First-principles data

Compound	Space group	System	lab value	Method	Remark	Result
LuIn3 (111) surface	Pm-3m, no. 221	10.4 Å film	-	BLYP	-	work function 3.44 eV
AlSb	F-43m	(110) surface, 6.6 Å film	bulk AlSb (sphalerite, F-43m): band gap = 1.6 eV (298 K)	LDA	-	calculated VBM–CBM gap 0.00 eV
cubic InN	-	-	-	AM05	doubtful	Hill-averaged shear modulus GH 48.49 GPa; VRH-averaged elastic modulus E 128.6 GPa; second-order elastic constant C11 157.3 GPa; second-order elastic constant C12 106.5 GPa; second-order elastic constant C44 74.60 GPa; ν_VRH 0.326
MnP	-	slab cut parallel to the (100) plane, about 8 Å thick, with Te for the outermost P	-	r2SCAN	-	total magnetic moment per atom 1.24 μ_B/atom
IrCo2Pt3	P-3m1, no. 164	-	-	MACE-MPA-0 (machine-learned potential)	-	E_f 0.01 eV/atom
AgCuSn	I4/mmm, no. 139	-	-	PBE	-	density of states within about 0.4 eV of the Fermi energy 0.348 states/eV per atom
zinc-blende InSb (110) surface	-	18.2 Å film	bulk InSb (cubic, F-43m): band gap = 0.18 eV (300 K)	r2SCAN	-	calculated smallest direct gap 0.636 eV
zinc-blende GeC	-	substitutional P on the Ge site, 1 in 16	-	r2SCAN	-	cell parameter a 4.548 Å; mean dopant-site bond length (CN = 4) 1.832 Å; volume change per atom -1.505 %
LiPN2	I-42d	(110) surface, 4.8 Å film	-	HSE06@PBE	-	electron affinity χ 2.33 eV
AlInGa4Se6	-	isolated sheet	-	PBE+D3	doubtful	ionisation energy 5.79 eV
Hg2In	I4/mmm, no. 139	-	-	PBE+D3	-	density of states within about 0.2 eV of the Fermi energy 0.374 states/eV per atom; Fermi velocity averaged over the Fermi surface 11.87 10⁵ m/s
CdI2-type SnSe2	-	isolated sheet, 3 layers	bulk SnSe2 (CdI2 type, P-3m1): smallest direct gap = 1.97 eV (single crystal, 77 K, allowed direct transitions, optical absorption edge)	HSEsol	-	calculated smallest direct gap 1.541 eV